compound & symmetry & case & functional & remark & result \\
\hline
NbNO & I41md & at 16 GPa & GLLB-SC & - & reciprocal of the direction-averaged inverse hole effective mass 0.626 mₑ \\
Cs$_{4}$TiSnCl$_{12}$ & #123 & at p = 0.5 GPa & DFT-PBEsol & doubtful & reciprocal of the direction-averaged inverse hole effective mass 2.191 mₑ \\
double perovskite MgLa$_{2}$TiO$_{6}$ & - & - & vdW-DF2 & doubtful & reciprocal of the direction-averaged inverse hole effective mass 1.364 mₑ \\
GeO2 & Cc & -0.75% biaxial strain in the (001) plane & DFT-PBE & doubtful & reciprocal of the direction-averaged inverse hole effective mass 4.828 mₑ \\
GeSO$_{3}$ & #11 & - & DFT-PBEsol & doubtful & reciprocal of the direction-averaged inverse hole effective mass 1.580 mₑ \\
SrAl2SnO6 & I-42m & at 2 GPa & DFT-PBEsol & - & reciprocal of the direction-averaged inverse hole effective mass 1.156 mₑ \\
HfZrC$_{2}$O$_{8}$ & #119 & - & DFT-PBEsol & doubtful: the k-points may have missed a band edge, or a crossing of bands & reciprocal of the direction-averaged inverse hole effective mass 2.143 mₑ \\
Mg2HfGeO6 & R3 & - & LAK & doubtful & reciprocal of the direction-averaged inverse hole effective mass 1.737 mₑ \\
ZnSnO$_{2}$ & #99 & - & DFT-PBE & doubtful & reciprocal of the direction-averaged inverse hole effective mass 1.022 mₑ \\
cubic double perovskite lead scandium niobate & - & - & DFT-PBEsol & - & reciprocal of the direction-averaged inverse hole effective mass 0.447 mₑ \\
AlB$_{3}$N$_{2}$P$_{2}$ & #187 & - & DFT (LDA) & - & reciprocal of the direction-averaged inverse hole effective mass 0.196 mₑ; modulus of rigidity (Hill average) 39.14 GPa; Hill Young's modulus E$_{H}$ 100.7 GPa; elastic stiffness c11 376.4 GPa; elastic stiffness c12 211.7 GPa \\
β-germanium nitride & - & - & DFT-PBE & doubtful & reciprocal of the direction-averaged inverse hole effective mass 6.290 mₑ \\
2H-molybdenum ditelluride & - & - & optB88-vdW & - & reciprocal of the direction-averaged inverse hole effective mass 1.355 mₑ \\
PbCdS$_{2}$ & #156 & - & WC & doubtful & reciprocal of the direction-averaged inverse hole effective mass 0.712 mₑ \\
KLaZr$_{2}$O$_{6}$ & #121 & -3.6% isotropic strain within the (001) plane & DFT-r2SCAN & - & reciprocal of the direction-averaged inverse hole effective mass 1.335 mₑ; E(ε) − E(0) 35.84 meV atom⁻¹; average of the two in-plane principal stresses (tension taken as positive) -11.66 GPa \\
Li2TaNbO6 & C2 & +1% biaxial strain in the (100) plane & DFT-PBEsol & doubtful & reciprocal of the direction-averaged inverse hole effective mass 1.468 mₑ \\
BeBrCl & #46 & - & GLLB-SC & doubtful & reciprocal of the direction-averaged inverse hole effective mass 1.803 mₑ \\
Si$_{2}$GeN$_{4}$ & #11 & - & DFT-PBE & - & reciprocal of the direction-averaged inverse hole effective mass 1.103 mₑ \\
Si$_{2}$GeO$_{6}$ & #5 & - & DFT-PBEsol & doubtful & reciprocal of the direction-averaged inverse hole effective mass 3.362 mₑ \\
GeSi$_{7}$ & #160 & -1% isotropic strain within the (0001) plane & GFN1-xTB (tight binding) & - & reciprocal of the direction-averaged inverse hole effective mass 0.290 mₑ; E(ε) − E(0) 2.493 meV atom⁻¹; average of the two in-plane principal stresses (tension taken as positive) -1.827 GPa \\
magnesium germanium nitride & #160 & - & DFT (LDA) & - & reciprocal of the direction-averaged inverse hole effective mass 0.448 mₑ; modulus of rigidity (Hill average) 77.40 GPa; Hill Young's modulus E$_{H}$ 196.8 GPa; elastic stiffness c11 275.5 GPa; elastic stiffness c12 92.92 GPa; elastic stiffness c13 58.24 GPa \\
CsTlCl3 & Fm-3m & -1% biaxial strain in the (001) plane & DFT-PBE & - & reciprocal of the direction-averaged inverse hole effective mass 0.563 mₑ \\
Sn3GeSi2N8 & Pm & +3% biaxial strain in the (001) plane, other dimensions held & DFT-PBEsol & doubtful & reciprocal of the direction-averaged inverse hole effective mass 1.821 mₑ \\
Pb3SnTi2O9 & Pmm2 & - & SCAN & doubtful & reciprocal of the direction-averaged inverse hole effective mass 0.572 mₑ \\